Calculated properties

Q: What does DFT (r2SCAN) give for intermetallic ZrV2Ga2 (space group I4/mmm)?
A: The quadrupole coupling size (V) is 0.670 MHz, the highest NQR line (V) is 0.144 MHz, the field gradient Vzz (Ga) is -2.61 ×10²¹ V/m², the field gradient's asymmetry (Ga) is 0.00, the quadrupole coupling size (Ga) is 10.8 MHz and the highest NQR line (Ga) is 5.39 MHz.

Task: estimate the r2SCAN+U result for BaCo(AsO4)2 (space group R-3).
Answer: quadrupole coupling size (Co) 135 MHz, highest NQR line (Co) 28.8 MHz, field gradient Vzz (As) -3.77 ×10²¹ V/m², field gradient's asymmetry (As) 0.00, quadrupole coupling size (As) 28.3 MHz and highest NQR line (As) 14.2 MHz